DFT results

Crystal & Symmetry & System & Theory & Remark & Result \\
\hline
H/Si$_{0.5}$Ge$_{0.5}$(100)-(2×1) with two H per dimer (one on each atom) & - & band of the Si-H stretch of SiH bonded to three Ge (one mode per cell) at the reacting site before the step Si-H* + HfCl4 → Si-HfCl3* + HCl, cell area 1.2 nm² & rev-vdW-DF2 & not checked against measurements; one random arrangement of the alloy & integrated IR absorption intensity per cell, polarised along the surface normal 18 km/mol \\
gas-phase abstraction Co(tmeda)Cl2 + CH3 → Co(CH3N(CH3)CH2CHN(CH3)CH3)Cl2 + CH4 & - & tmeda: tetramethylethylenediamine & transition-state theory with Eckart tunneling on ωB97M-V//ωB97X-D3(BJ) & not checked against measurements; spin-contaminated & log10(k$_{∞}$/cm³ molecule⁻¹ s⁻¹) at 100 °C -18.4; log10(k$_{∞}$/cm³ molecule⁻¹ s⁻¹) at 200 °C -17.5; log10(k$_{∞}$/cm³ molecule⁻¹ s⁻¹) at 300 °C -16.8; log10(k$_{∞}$/cm³ molecule⁻¹ s⁻¹) at 400 °C -16.3 \\
gas-phase dissociative ionization e⁻ + dmae → CH2NMe2⁺ + HCHO + 2 e⁻ & - & parent molecule: 2-dimethylaminoethoxyl radical & CCSD(T)//ωB97X-D3(BJ) & not checked against measurements & thermodynamic threshold energy at 0 K 5.58 eV \\
an antiparallel bilayer of WS2 on MoS2 midway between AbA BaB and AbA CbC stacking & - & sites lettered from the bottom, anions in capitals, strained to a common lattice, in an applied vertical field D/ε0, positive upward, atoms held fixed & DFT-LDA & not checked against measurements & energy relative to AbA BaB stacking at 2 V/nm 27.50 meV per unit cell \\
Si₂Ge≡Si• centre near the HfO$_{2}$/SiO$_{2}$/Si$_{0.5}$Ge$_{0.5}$(001) interface, Si$_{0.5}$Ge$_{0.5}$ pseudomorphically strained to Si & - & 0.6 Å into the Si0.5Ge0.5 from interface 4, the lower (001) face of Si0.5Ge0.5 against SiO2, total charge 0, reaction: Si• + H2 → Si-H + H & r2SCAN + transition-state theory with a kT/h prefactor & one path at one site in one model; the released atom ends up bonded, not free; the same calculation in HSE06 missed its lab check & log₁₀ of the forward reaction rate (s⁻¹) including zero-point energy at 125 °C 2.3; log₁₀ of the forward reaction rate (s⁻¹) including zero-point energy at 400 °C 6.9 \\
the reaction PH* → H* + P* on Mo(110) & - & - & optB88-vdW//rev-vdW-DF2 & not checked against measurements & reaction energy relative to isolated adsorbed species, without coadsorbate interactions -0.75 eV \\
(0001) face of beta-Si$_{3}$N$_{4}$ carrying 6.0 OH sites and 6.0 NH sites per nm² & - & band of the Si-O stretch of OH bonded to Si (mixed with the antisymmetric Si-N stretch of NH bonded to two Si; motion of the slab's own bonds; 15 modes per cell), cell area 1.5 nm² & r2SCAN+rVV10 & - & mean length of the bonds involved in the stretch 1.632 Å; k$_{∥}$ (Cartesian, interatomic, along the bond) 26.0 eV/Å²; relative weight of the specified vibration in the band 39 % \\
H_i in low-density a-InGaZnO$_{4}$ (ρ = 5.24 g/cm³) & - & q = -1, hydroxyl with O–Ga = 2.00 Å and O–In = 2.16 Å, next O at 1.96 Å from H & r2SCAN meta-GGA & a learned potential made the glass; this method's wavenumbers just missed their lab check & harmonic vibrational frequency of the O-H stretch 3552 cm^-1; bond length d(O-H) 0.974 Å; net Bader charge of H 0.60 e \\
thermal ALD of Ir on Ir(111) using IrF$_{6}$ followed by AlH$_{3}$(N(CH$_{3}$)$_{3}$) & - & doses: 10 Pa for 2 s then 100 Pa for 10 s, with 5 s purges & a mean-field microkinetic model on rev-vdW-DF2 (worse than guessing on published processes) & this model missed its lab check; no growth of Ir, with solid C favoured; that may be false, as this functional puts deposition too far uphill; the co-reactant alone keeps depositing its own metal & net Ir growth per cycle at 200 °C 0.00 atoms/nm²; net Ir growth per cycle at 300 °C 0.00 atoms/nm² \\
TiN(100) (clean surface) & - & reaction AlMe3 → AlMe2* + Me* (AlMe3 = trimethylaluminium), A = 1.16 nm², P = 10 Pa & transition-state theory on rev-vdW-DF2//r2SCAN+rVV10 & this method missed its lab check on sticking probabilities; the product can fall back, so it assumes a further step that takes 1 s; with estimated vibrations & log10(net TOF / s⁻¹) at 150 °C, without competing reactions -13.2; log10(net TOF / s⁻¹) at 250 °C, without competing reactions -10.8; log10(net TOF / s⁻¹) at 350 °C, without competing reactions -10.4; log10(net TOF / s⁻¹) at 450 °C, without competing reactions -11.0 \\
Ru & P63/mmc & interstitial S at the basal ⟨a⟩ edge dislocation, Burgers vector 1/3⟨11-20⟩, line along ⟨1-100⟩, glide plane (0001), one defect per 9.3 Å of line & DFT (PBEsol) & - & nearest-neighbor distance of S in the bulk 2.11 Å; Lowdin charge of S, bulk 0.46 e \\
two-atom system of uncharged B and Sr in free space & - & head-on impact, CM-frame energies, lowest electronic state obtained & scalar-relativistic LDA & not checked against measurements & minimum internuclear distance at a collision energy of 1 eV 1.803 Å; minimum internuclear distance at a collision energy of 3 eV 1.615 Å; minimum internuclear distance at a collision energy of 10 eV 1.327 Å; minimum internuclear distance at a collision energy of 30 eV 1.072 Å; minimum internuclear distance at a collision energy of 100 eV 0.810 Å; minimum internuclear distance at a collision energy of 300 eV 0.573 Å \\
NH$_{3}$-induced splitting of Si(OH)$_{3}$-OSi(OH)$_{3}$ (SiO$_{2}$ model cluster) at its Si–O bond under aqueous conditions & - & 1 M etchant, 3 more waters treated explicitly, associative channel & ωB97M-V/SMD//B3LYP-D4 & this method missed its lab check; the change with temperature is unreliable & Gibbs energy of activation at 80 °C taken as the largest increase from the reactants or any preceding minimum 113.5 kJ/mol; common logarithm of the transition-state theory (TST) rate per bond per second in 1 molar etchant at 80 °C -3.9 \\
Cs/1H-MoS$_{2}$ monolayer with one upper-face S monovacancy (one Cs atom, no substrate) & - & at the highest point of the minimum-energy path through the sheet & r2SCAN+rVV10 & - & ΔE$_{def}$(sheet) 7.99 eV \\
amorphous SiO2 with 4.1 OH per nm² & - & O atom (in a molecule with no bond to the surface; bonded to H and O; donating an H bond to O; one of 2 alike) of intact adsorbed H2O2, coverage 0.69 per nm² & r2SCAN on r2SCAN+rVV10 geometries & one small patch, and a learned potential made the glass; the surface is metastable, as it has a lower form & Q$_{Bader}$ of O (ground state) -0.60 e; CLS_max − CLS_min for O 1s over like atoms (initial state) 0.22 eV \\
magnesium oxide & - & point defect Pb$_\text{Mg}$, neutral charge state, defect density 1×10²⁰ cm⁻³ & r2SCAN + T-matrix and Boltzmann transport & this method missed its lab check & relative reduction in κ$_{ph}$ (300 K) 37 %; excess thermal resistivity at 300 K 11 m K/kW \\